IrInO4 [P21/c] was studied in GGA-PBEsol, where its calculated energy gap equals 0.00 eV.
Within r²SCAN+D3(BJ), CuC2NH2Br [P-1] (+2.4% biaxial strain in the (010) plane, other dimensions held) is found to have an average distance from each atom to its closest neighbor of 1.449 angstrom, a smallest first-neighbour distance of hydrogen of 1.083 angstrom and a longest H bond length in the first coordination shell of 1.083 angstrom.
ZrTiNbN3 [P312] was studied in PET-OMat-S (machine-learned potential) (remark: without LO-TO splitting), where its top zone-centre optical mode equals 519 cm-1.
Within GGA-PBEsol, Y3GaO [Pm-3m] is found to have a direction-averaged ω_p of 4.060 eV, an orientationally averaged ρλ figure of merit of 15.29 10⁻¹⁶ Ω m², an isotropic Poisson ratio (VRH) of 0.257, a polycrystalline longitudinal elastic wave velocity v_l of 5.311 km s⁻¹, a v_t (polycrystal) of 3.039 km s⁻¹ and a Debye temperature from elastic constants of 370.3 K.
SnV2 [I4/mmm] (-2% biaxial strain in the (100) plane) was studied in HSE, where its calculated energy gap equals 0.00 eV.
Within r²SCAN, HfI6Li2 [R-3] (remark: doubtful: it includes the strain energy of another functional's geometry) is found to have a formation energy per atom of -1.38 eV per atom.
ordered GaTe0.75Se0.25 [P3m1] was studied in PET-OMat-S+D3(BJ) (machine-learned potential), where its wavenumber of the lowest-lying optical phonon at the Brillouin zone centre (negative if imaginary) equals 18.27 cm-1.
Within GGA-PBEsol, Mg3Zn2In [P4/mmm] is found to have a ρλ figure of merit for c-axis transport of 7.456 10⁻¹⁶ Ω m².
Within r²SCAN, PdGa [Pnma] (on the lattice of PdSn) (remark: without LO-TO splitting) is found to have a top zone-centre optical mode of 135 cm-1.
Within DFT-LDA, BaCu3Pd2 [P6/mmm] is found to have an average volume per atom of 16.6 Å^3/atom.
GeS2Sr [R-3m] was studied in GW (G₀W₀@PBE), where its calculated energy gap equals 2.31 eV.
Within DFT-LDA, AgCuS4SnZn [I-4] (remark: doubtful: it includes the strain energy of another functional's geometry) is found to have a mixing energy relative to Cu2ZnSnS4 and Ag2ZnSnS4 in the I-4 structure of 7.287 meV per atom.